TASK on r2SCAN geometries run on beryllium-doped Si₃Ge (P-4m2) containing 7.5×10²⁰ cm⁻³ of substitutional Be_Si (2.08% of that sublattice), long-range-ordered alloy, q = 0 dopant with periodic images, nearest neighbors 2 Si and 2 Ge, r2SCAN lattice of the undoped host, site point group mm2, no SOC (remark: the same calculation in HSE06 missed its lab check; another form is close in energy, and other methods may prefer it) finished: optical effective mass along c (undoped host with as many holes in rigid bands) = 0.344 m_e, optical effective mass perpendicular to c (undoped host with as many holes in rigid bands) = 0.343 m_e
TASK on r2SCAN geometries run on α-Ga2O3 (R-3c) with Zr on 6.25% of the Ga sites (2.6×10²¹ cm⁻³), periodic array of neutral dopants, at the undoped r2SCAN lattice, no spin-orbit coupling (remark: the same calculation in HSE06 missed its lab check; dopant states pin the Fermi level, so the carrier count is an estimate) finished: optical effective mass along c (undoped host with as many electrons in rigid bands) = 0.532 m_e, optical effective mass perpendicular to c (undoped host with as many electrons in rigid bands) = 0.497 m_e
r²SCAN run on Si3Ge (P-4m2) with Ga on 0.694% of the Si sites (2.5×10²⁰ cm⁻³), ordered alloy, periodic array of neutral dopants, site beside 2 Si and 2 Ge, at the undoped r2SCAN lattice, site symmetry mm2, no spin-orbit coupling (remark: the same calculation in HSE06 missed its lab check; another form is close in energy, and other methods may prefer it) finished: optical effective mass along c (undoped host with as many holes in rigid bands) = 0.314 m_e, optical effective mass perpendicular to c (undoped host with as many holes in rigid bands) = 0.319 m_e
HSE06 on r2SCAN geometries run on InAlP₂ (P-4m2) with Te replacing 3.12% of the P atoms, i.e. 6.8×10²⁰ Te atoms per cm³, ordered alloy phase, periodic dopants in the neutral charge state, undoped r2SCAN lattice vectors, spin-orbit effects omitted (remark: this method missed its lab check) finished: optical effective mass along c (undoped host with as many electrons in rigid bands) = 0.353 m_e, optical effective mass perpendicular to c (undoped host with as many electrons in rigid bands) = 0.482 m_e
HSE06 on r2SCAN geometries run on wurtzite CdSe (P63mc) with Cl on 2.78% of the Se sites (4.9×10²⁰ cm⁻³), periodic array of neutral dopants, at the undoped r2SCAN+rVV10 lattice, no spin-orbit coupling (remark: this method missed its lab check) finished: optical effective mass along c (undoped host with as many electrons in rigid bands) = 0.294 m_e, optical effective mass perpendicular to c (undoped host with as many electrons in rigid bands) = 0.326 m_e
TASK on r2SCAN geometries run on bulk GaN (P63mc) in which hafnium occupies 6.25% of the gallium positions (impurity density 2.7×10²¹ cm⁻³), periodically repeated neutral dopants, lattice constants fixed at the undoped r2SCAN values, no SOC (remark: the same calculation in HSE06 missed its lab check) finished: optical effective mass along c (undoped host with as many electrons in rigid bands) = 0.557 m_e, optical effective mass perpendicular to c (undoped host with as many electrons in rigid bands) = 0.629 m_e
LAK on r2SCAN geometries run on GaAlAs₂ (space group P-4m2) with 6.25% of the As atoms replaced by Te (1.4×10²¹ cm⁻³), ordered alloy phase, periodic dopants in the neutral charge state, undoped r2SCAN lattice vectors, spin-orbit effects omitted (remark: the same calculation in HSE06 missed its lab check) finished: optical effective mass along c (undoped host with as many electrons in rigid bands) = 0.424 m_e, optical effective mass perpendicular to c (undoped host with as many electrons in rigid bands) = 0.369 m_e